Computed values

wurtzite aluminum nitride, C_N-Ga_Al, charge 0, spin 1/2, about C1 symmetry, nucleus: N with 4 Al at 1.89 to 1.91 Å, 3.11 Å from the atom with the most spin
functional: DD-PBE0 on HSE06 geometries
isotropic part of the nitrogen-14 hyperfine tensor: 5.44 MHz
axial part b of the ¹⁴N hyperfine interaction (A∥ = a_iso + 2b): 2.75 MHz
e²Qq/h (¹⁴N): 0.34 MHz
atomic spin population (Voronoi partitioning): 0.049 electrons

wurtzite gallium nitride (space group P6_3mc, #186), Rh_i center, charge +2, spin 1/2, about Cs symmetry, nucleus: N with 4 Ga at 1.95 to 2.02 Å and 1 Rh at 2.41 Å, 2.41 Å from the atom with the most spin
functional: HSE06 hybrid DFT
isotropic part of the nitrogen-14 hyperfine tensor: 44.4 MHz
axial part b of the ¹⁴N hyperfine interaction (A∥ = a_iso + 2b): 6.85 MHz
e²Qq/h (¹⁴N): -0.70 MHz
asymmetry parameter of the electric-field-gradient (EFG) tensor: 0.06
atomic spin population (Voronoi partitioning): 0.138 electrons
s-projected spin magnetization within the atom's PAW sphere: 0.016 electrons